Computed values

## phosphorus in silicon (001) strained by +2% and exposed to arsenic at Δμ = −0.38 eV
DFT (r2SCAN) results
E_surf: 0.880 J m-2
potential for clearing: -0.917 eV
mean surface stress: 1.98 N/m
distance from a phase boundary: 0.51 eV